Calculated properties

ordered Sn<sub>0.5</sub>Si<sub>0.5</sub>C [No. 160] | PET-OMAD-S (machine-learned potential) | shear modulus (Hill average): 107.3 GPa | Young's modulus (Hill average): 264.0 GPa | elastic constant C11: 318.7 GPa | elastic constant C12: 90.11 GPa | elastic constant C13: 68.30 GPa | elastic constant C33: 377.9 GPa